DFT results

At the r²SCAN level, Hf2TiN3 in I4/mmm (temperature: 3500, phases: both) (remark: with its light atoms made heavier) shows a mean diffusion coefficient of the melt's atoms at 3500 K, by ab initio dynamics of 5.9 10⁻⁵ cm²/s.